DFT results

Compound  Symmetry  Theory  Density [g/cm³]  Mean nearest-neighbour (NN) spacing [angstrom]  Lattice parameter a [angstrom]  Cell length c [angstrom]  Average distance from Te to its 4 nearest neighbors [angstrom]  Average distance from Se to its 4 nearest neighbors [angstrom]
rhombohedral Cu$_3$TaTeSe$_3$  R3m  DFT-PBEsol  6.707  2.447  8.096  9.630  2.598  2.436